Calculated properties

Compound & Space group & System & Functional & Remark & Result \\
\hline
TiSnTeS$_{3}$ & - & 2D sheet, constrained to the ZrSnTeS$_{3}$ lattice & DFT-LDA & - & density of states within about 0.2 eV of the Fermi energy 0.238 states/eV per atom \\
Mn$_{5}$Ga & Cmmm, no. 65 & ε$_{biax}$ = +1% in the (001) plane, all other strains zero & GGA-PBEsol & - & density of states within about 0.2 eV of the Fermi energy 0.988 states/eV per atom; spin polarization near the Fermi level 37.15 %; maximum site-projected spin moment 2.724 Bohr magnetons; total energy per atom referenced to zero strain 3.414 meV/atom; avg. in-plane stress (+ = tension) 4.809 GPa \\
tetragonal Ba₂IrHgN & P4/mmm & - & r²SCAN & - & density of states within about 0.2 eV of the Fermi energy 0.473 states/eV per atom \\
WPtNi2Al4 & R3m & - & HSE & - & density of states within about 0.2 eV of the Fermi energy 0.396 states/eV per atom \\
CaS2 & P-3m1 & - & OFR2 & - & density of states within about 0.2 eV of the Fermi energy 1.166 states/eV per atom; Fermi velocity averaged over the Fermi surface 2.437 10⁵ m/s \\
LaSr$_{3}$Pd & I4mm, no. 107 & - & HSE & doubtful: the average over energy may be far from the value at the Fermi level itself, and can even change the other way & density of states within about 0.2 eV of the Fermi energy 0.834 states/eV per atom \\
Ti$_{5}$Co$_{3}$ & P4/mmm, no. 123 & - & DFT-LDA & - & density of states within about 0.2 eV of the Fermi energy 1.016 states/eV per atom \\
Gd4BiSbO4 & P4/mmm & - & optB86b-vdW+U & - & density of states within about 0.2 eV of the Fermi energy 0.134 states/eV per atom; spin polarization near the Fermi level -1.10 %; maximum site-projected spin moment 6.848 Bohr magnetons \\